Calculated properties

When Cu6ZnFe2Ge3S12(105) surface [I-4, #82] is calculated with DFT-r2SCAN (remark: may be polar), the surface energy per unit area is 0.59 J m⁻².
We ran DFT-r2SCAN on Cu2BeGeS4(112) surface [I-4, #82] (remark: may be polar) and found that its surface energy per unit area is 0.65 J m⁻².
When ordered Hf0.875Ti0.125O2(01-1) surface [P1, #1] is calculated with DFT-r2SCAN (remark: may be polar), the surface energy per unit area is 1.46 J m⁻².
We ran DFT-r2SCAN on Li3Ni2Al3(20-21) surface [P-62m, #189] and found that its surface energy per unit area is 1.25 J m⁻².
We ran DFT-r2SCAN on the (001) surface of PrThCo4 [Pmmm] and found that its surface energy per unit area is 1.57 J m⁻².
We ran r2SCAN+rVV10 on the (102) surface of Sc2SbS [Pnma] and found that its surface energy per unit area is 1.12 J m⁻².
When SiSeS(011) surface [Ima2, #46] is calculated with r2SCAN+rVV10, the surface energy per unit area is 0.11 J m⁻².
When Cd11In(310) surface [I41/amd, #141] is calculated with DFT-r2SCAN (remark: perhaps lowered by a distortion), the surface energy per unit area is 0.48 J m⁻².
We ran r2SCAN+rVV10 on the (201) face of CoAsS (cobalt sulfarsenide) [P213, #198] (non-spin-polarized) and found that its surface energy per unit area is 1.85 J m⁻².
We ran r2SCAN+U+rVV10 on the (010) face of NiV2O6 (nickel metavanadate) [P-1, #2] and found that its surface energy per unit area is 0.77 J m⁻².
We ran DFT-r2SCAN on MgZnPtO4(211) surface [P4122, #91] (remark: may be polar) and found that its surface energy per unit area is 1.89 J m⁻².
When Zr2Ni6Cu(13-1) surface [C2/m, #12] (non-spin-polarized) is calculated with DFT-r2SCAN, the surface energy per unit area is 2.35 J m⁻².
We ran DFT-r2SCAN on the (111) surface of SrLaZnRuO6 [Pc] (remark: may be polar) and found that its surface energy per unit area is 1.29 J m⁻².
We ran DFT-r2SCAN on Zr8O3N(11-1) surface [C2/m, #12] and found that its surface energy per unit area is 1.63 J m⁻².
We ran DFT-r2SCAN on MnIr2(310) surface [Cm, #8] and found that its surface energy per unit area is 2.45 J m⁻².
When Sr2CaLa2Zr3O12(1-10) surface [P1, #1] is calculated with DFT-r2SCAN, the surface energy per unit area is 1.26 J m⁻².
We ran r2SCAN+rVV10 on the (01-18) face of Sr2N (strontium subnitride) [R-3m, #166] and found that its surface energy per unit area is 0.69 J m⁻².
We ran DFT-r2SCAN on the (100) surface of ScIrGe [Pnma] and found that its surface energy per unit area is 1.81 J m⁻².
When AgCuHgSnTe4(102) surface [I-4, #82] is calculated with DFT-r2SCAN, the surface energy per unit area is 0.31 J m⁻².
We ran DFT-r2SCAN on Cu2CdGeTeS3(001) surface [Cm, #8] (remark: may be polar) and found that its surface energy per unit area is 0.80 J m⁻².
When the (110) surface of Sc2Co3Ga5 [Ibam] is calculated with DFT-r2SCAN, the surface energy per unit area is 1.52 J m⁻².
We ran r2SCAN+rVV10 on Zn2PtO4(001) surface [Imma, #74] and found that its surface energy per unit area is 1.60 J m⁻².
When Si2BP(110) surface [I-42d, #122] is calculated with DFT-r2SCAN, the surface energy per unit area is 1.90 J m⁻².
When the (111) surface of Au3Cd [Pm-3m] is calculated with DFT-r2SCAN, the surface energy per unit area is 0.81 J m⁻².
When Sc5GaS4(310) surface [I4/m, #87] is calculated with DFT-r2SCAN, the surface energy per unit area is 0.73 J m⁻².
We ran DFT-r2SCAN on SrRhBi(20-1) surface [P21/c, #14] and found that its surface energy per unit area is 0.60 J m⁻².
We ran DFT-r2SCAN on D8m pentatungsten trisilicide(321) surface and found that its surface energy per unit area is 2.58 J m⁻².
When perovskite SrIrO3(010) surface is calculated with DFT-r2SCAN, the surface energy per unit area is 1.28 J m⁻².
We ran DFT-r2SCAN on Zr2MoSi2(221) surface [P4/mbm, #127] and found that its surface energy per unit area is 2.31 J m⁻².
When CaMg4Au2(201) surface [P42/mnm, #136] is calculated with DFT-r2SCAN, the surface energy per unit area is 0.88 J m⁻².
When Bi4TeSe2(0001) surface [R-3m, #166] is calculated with r2SCAN+D4, the surface energy per unit area is 0.19 J m⁻².
When Ba8CuIn2(100) surface [C2/m, #12] is calculated with r2SCAN+rVV10, the surface energy per unit area is 0.46 J m⁻².